Simulation summary

Crystal  Symmetry  Method  Principal EFG component Vzz at the N site [×10²¹ V/m²]  N quadrupolar asymmetry parameter ηQ  Unsigned quadrupole coupling constant (QCC) of N [MHz]  Position of the highest-frequency peak in the nitrogen NQR spectrum [MHz]  Principal EFG component Vzz at the Se site [×10²¹ V/m²]  Se quadrupolar asymmetry parameter ηQ
CePaN2Se  I4mm  r2SCAN  0.89  0.73  0.439  0.409  -2.20  0.00